Computed values

We ran r2SCAN+D4 on Hg3TeSe2 (space group C2, #5) and found that its mean atomic volume is 28.5 Å³ per atom.
When Ti3Ru5B2 (space group P4/mbm, #127) is calculated with DFT (r2SCAN), the calculated bandgap is 0.00 eV.
When the (011) surface plane of TiVO4 (space group Pmma, #51) is calculated with r2SCAN+rVV10, the surface formation energy is 0.72 J/m^2.
We ran r2SCAN+rVV10 on RaGe3 (space group P63/mmc) and found that its crystallographic density D_x is 6.80 g/cc, its E_hull (compound itself excluded from the hull) is 79 meV atom⁻¹, its E_coh is 3.81 eV atom⁻¹ and its density of states at the Fermi energy is 0.32 per eV per atom.
We ran r2SCAN+rVV10 on CuAl2SbTe2 (space group I-4m2) and found that its mean atomic volume is 27.8 Å³ per atom.
We ran DFT (r2SCAN) on the (212) surface of ZrRuIr2 (space group P4/mmm) and found that its surface formation energy is 2.63 J/m^2.
We ran DFT (r2SCAN) on the (10-1) surface plane of AcVO3 (space group C2/c, #15) and found that its valence band maximum below the vacuum level is 3.73 eV.
We ran r2SCAN+rVV10 on the (110) surface of Ag3SbSe2S2 (space group C2) and found that its surface formation energy is 0.38 J/m^2.
We ran hybrid DFT (HSE06) on Be4Se3S (space group P63mc, #186) and found that its calculated bandgap is 4.17 eV.
We ran r2SCAN+rVV10 on Na16Hg3Te8 (space group R-3m) and found that its calculated bandgap is 0.00 eV.
When Zr3P2S2 (space group Cmmm) is calculated with DFT (r2SCAN), the bulk modulus B_0 is 100 GPa.
When InHf2GeTe2 (space group P63/mmc) is calculated with r2SCAN+rVV10, the mean atomic volume is 25.4 Å³ per atom.
We ran DFT (r2SCAN) on CdBe4Te5 (space group I-4m2) and found that its crystallographic density D_x is 5.25 g/cc, its E_hull (compound itself excluded from the hull) is 37 meV atom⁻¹ and its E_coh is 3.21 eV atom⁻¹.
We ran DFT (r2SCAN) on the (013) surface plane of SnGe2 (space group Imma, #74) and found that its electron work function is 4.71 eV.
When the (001) surface plane of WB (space group Pnma, #62) (sites: 1) is calculated with RPA, on RPBE's structures, the ΔE_ads of H2O at the RPA level is -0.92 eV, the ΔE_ads of NH3 at the RPA level is -1.38 eV and the RPA adsorption energy difference (H2O minus NH3) is 0.46 eV.
When Sr15In2Sn15O32 (space group Amm2, #38) is calculated with HSE06+D3, the calculated SOC-corrected band gap is 0.56 eV, the crystallographic density D_x is 5.08 g/cc and the E_hull (compound itself excluded from the hull) is 239 meV atom⁻¹.
We ran hybrid DFT (HSE06) on Ta2Te2O11 (space group Pnma, #62) and found that its calculated smallest direct band-gap energy E_g,dir is 2.91 eV.
We ran DFT (r2SCAN) on CoNi3Si4 (space group P21/m, #11) and found that its mean atomic volume is 11.8 Å³ per atom.
When the (10-14) surface plane of NdCuO3 (space group R-3c, #167) is calculated with r2SCAN+U, the surface formation energy is 1.23 J/m^2.
We ran DFT (r2SCAN) on kappa-phase Zr9Mo4O3 and found that its mean atomic volume is 17.2 Å³ per atom.
We ran DFT (r2SCAN) on the (001) surface plane of Os3Ir (space group Pmmn, #59) and found that its electron work function is 5.27 eV.
When La2SnSb2Te3 (space group P4/nmm, #129) is calculated with r2SCAN+rVV10, the formation energy is -1.19 eV atom⁻¹.
We ran DFT (r2SCAN) on the neutral N vacancy in Nb3N5 (space group Cmcm, #63) and found that its change in net spin moment caused by a single vacancy is 0.00 μB.
We ran DFT (r2SCAN) on PdCu3Sb (space group P4/nmm, #129) and found that its formation energy is -0.10 eV atom⁻¹.
We ran DFT (r2SCAN) on PtGa (space group P63/mmc, #194) and found that its bulk modulus B_0 is 159 GPa.
We ran hybrid DFT (HSE06) on Cs8LaIr7O24 (space group R-3m, #166) and found that its calculated smallest direct band-gap energy E_g,dir is 1.17 eV.
When Sn2SeS (space group Pmc21, #26) is calculated with optB86b-vdW, the formation energy is -0.50 eV atom⁻¹.
When the (210) surface of Ru2ZrAl (space group Fm-3m) is calculated with DFT (r2SCAN), the surface formation energy is 2.42 J/m^2.
We ran DFT (PBEsol) on VNi12Si3 (space group Im-3m, #229) and found that its total magnetic moment per atom is 0.00 Bohr magnetons per atom.
We ran r2SCAN+U on Cs16Li16Co7O28(CO4) (space group P1, #1) and found that its formation energy is -1.63 eV atom⁻¹.
We ran DFT (r2SCAN) on the (10-10) surface plane of Zr2SnN (space group P63/mmc, #194) (remark: on (10−10), O next to Zr, H to N and Zr) and found that its activation barrier E_a for H2O(ads) dissociation calculated with the r2SCAN functional is 0.55 eV and its transition-state energy E_TS for dissociative adsorption of H2O (r²SCAN) is -0.24 eV.
When MgTcSi62 (space group R3m, #160) is calculated with DFT (r2SCAN), the mean atomic volume is 19.9 Å³ per atom.